amorphous SiO2 with 4.1 OH per nm², band of the O-H stretch of OH bonded to Hf (the higher in wavenumber of 2 such; one mode per cell) at the reacting site before the step O-H* + O-Hf(OH)3* → (O)2Hf(OH)2* + H2O (earlier: HfCl4 binds at O-H and loses Cl as HCl, then H2O replaces the grafted group's Cl with OH, releasing HCl (three times)), 1.5 nm² cell
functional: rev-vdW-DF2
remark: one small patch, and a learned potential made the glass
average bond length for the stretching mode: 0.963 Å